Simulation summary

HSE06 gives a Si–O defect pair (SiB–ON) in hexagonal BN (at the measured lattice, charge -1, spin 1/2, about C1 symmetry, nucleus: B with 3 N at 1.43 to 1.46 Å, 2.98 Å from the atom with the most spin) (remark: this charge is never the stable one) a quadrupole coupling eQVzz/h of ¹¹B of 3.62 MHz, a field-gradient asymmetry η of 0.19, a net spin on the atom (in its Voronoi cell) of 0.048 electrons, a net s spin on the atom (in its PAW sphere) of 0.001 electrons and a net p spin on the atom (in its PAW sphere) of 0.009 electrons. r²SCAN on HSE06 geometries predicts that a Ca–B defect pair (CaAl–BAl) in wurtzite AlN [P63mc, #186] (charge +1, spin 1, about C1 symmetry, nucleus: B with 3 N at 1.45 to 1.54 Å, part of the defect, 2.82 Å from the atom with the most spin) has a quadrupole coupling eQVzz/h of ¹¹B of 3.45 MHz and a net spin on the atom (in its Voronoi cell) of -0.003 electrons.